Computed values

crystal & symmetry & system & theory & remark & result \\
\hline
Bi₄O₄Se₃ & No. 38 & (1 0 2)-oriented surface & r2SCAN & - & surface energy 0.4 J/m² \\
ikunolite (Bi₄S₃) & - & - & r2SCAN+D4 & - & formation energy -0.3 eV per atom \\
Ti2VO4 & Fdd2 & - & Boltzmann equation in r2SCAN+U & without scattering by spins & ratio of the lattice thermal conductivity in r2SCAN+U at 300 K in the best direction to that in the worst 1.53; lattice thermal conductivity in r2SCAN+U at 300 K in the worst direction 8.41 W/(m K); mean lattice thermal conductivity at 300 K by the Boltzmann equation in r2SCAN+U 10.31 W/(m K) \\
tantalum germanide TaGe & No. 198 & - & the bands' velocities (r2SCAN, with PBEsol's spin-orbit correction) & - & plasma energy in r2SCAN, with any correction for spin-orbit coupling 4.12 eV \\